[HSE06] orthorhombic CdInSbTe in Pmn21: calculated bandgap = 0.86 eV
[HSE06] tetragonal potassium telluride (K5Te3) in I4/m: calculated bandgap = 0.89 eV
[r2SCAN] tetragonal ordered CuGa0.5Al0.5S2 in I-4: calculated bandgap = 1.70 eV
[HSE06] cubic Ge3Mg2O8 in P4332: calculated bandgap = 5.36 eV